Task: estimate the r²SCAN result for an O atom (bonded to 3 In and 1 Ga; 3.68 Å from the defect) at an O vacancy holding one H (charge -1; as H on metal; the missing O was bonded to 2 In and 2 Zn; nearest metals Zn at 1.7 Å, In at 1.9 Å, Zn at 2.2 Å, In at 2.4 Å and Zn at 3.3 Å) in a-In–Ga–Zn–O with cation ratio In:Ga:Zn = 3:1:1 (remark: such values missed their lab check; a learned potential made the glass; it may ionize in a larger cell; metals trap two of the electrons, and in HSE06 such forms are almost never as stable as charge +1).
Answer: quadrupole coupling C_Q of ¹⁷O -3.69 MHz and field-gradient asymmetry η 0.70

Q: What does DD-r2SCAN give for a Ga antisite on the As site in cubic gallium monoarsenide (lowest-energy configuration for each charge state)?
A: The isotropic principal value of the elastic dipole (positive if it expands the crystal) (charge -2, Fermi level at the valence band top) is 2.8 eV.

Q: What does r2SCAN+rVV10 with HSE06 band edges give for Nb on the Pb site in rock-salt lead monosulfide (under the most favourable growth conditions for the dopant, Δμ_Nb = -1.57 eV and Δμ_Pb = 0 eV relative to the elemental phases) (remark: not checked against measurements)?
A: The formation energy with Fermi level at valence band top (charge +3) is -0.28 eV and the formation energy with Fermi level in mid gap is 0.93 eV.

Q: What does r²SCAN give for N on O's site near the interface of SiO2 on Si(001) (at a depth of 1.3 Å in amorphous SiO2 from interface 2, 2-fold coordinated by Si) (remark: one site in one model; one charge is only metastable; includes a wider rearrangement of the stack; the same calculation in HSE06 missed its lab check)?
A: The transition level above valence band of Si (+1/0) is -0.19 eV and the transition level above valence band of Si (0/-1) is -0.90 eV.

Task: estimate the rev-vdW-DF2//r2SCAN+rVV10 result for the ligand transfer F* + Hacac → acac* + HF, which hands acac to a top Ga atom (originally bonded to 3 N and 3 F) on GaN(0001), with three F for every four top Ga atoms (1.40 nm² cell) (remark: r2SCAN+rVV10 missed its lab check on barriers; a higher saddle may lie on the way; a more strongly bound state lies off this path; other bonds change too; the barrier may be largely the molecule's release from another site; the polar slab has an unscreened field).
Answer: overall barrier (largest rise from any state to a later one, desorption included) 1.13 eV

Q: What does rev-vdW-DF2 give for cyclo[CH(SiI3)CHCHCHCH] on the Si-terminated ZrSi2 (021) facet (axis convention c < a < b) (remark: this method missed its lab check)?
A: The adsorption energy (negative if bound) is -1.70 eV and the formation energy (against HI(g), SiH4(g), CH4(g) and H2(g)) is 2.11 eV.

Task: estimate the HSE06 ΔSCF on r2SCAN+rVV10 geometries result for an O atom (bonded to C and Hf; one of 3 alike) of intact adsorbed Hf(OMe)4 on F/a-SiO2 at 4.1 F atoms nm⁻² (surface coverage 0.69 nm⁻²) (remark: its lab check passed, but had no case like this; one small patch, and a learned potential made the glass; the surface is metastable, as it has a lower form; at best metastable, as a reacted form is lower).
Answer: core-level O 1s binding energy (from the vacuum level of the adsorbate-free surface, calibrated to one measured line) 537.57 eV and core-level O 1s binding-energy shift (relative to the substrate's own line) -1.24 eV

Q: What does LAK with a full core hole on r2SCAN geometries give for an O atom (neighbours Zn at 1.96 Å (which has 4 O), Zn at 2.03 Å (4 O), Zn at 2.05 Å (4 O), Zn at 2.24 Å (5 O)) in amorphous InZnO_x (In/Zn = 1/2) (defect-free quenched configuration #2, spectral broadening 1 eV, measured ZnO peak used as the energy calibration standard) (remark: such values missed their lab check; a learned potential made the glass)?
A: The onset of the O K-edge absorption (where the cross-section reaches 0.25 Mb) is 531.46 eV, the centroid of the O K-edge absorption (over 528 to 548 eV) is 538.16 eV, the peak energy of the O K-edge absorption (1st of 3 peaks) is 533.2 eV, the peak energy of the O K-edge absorption (2nd of 3 peaks) is 538.3 eV and the peak energy of the O K-edge absorption (3rd of 3 peaks) is 543.8 eV.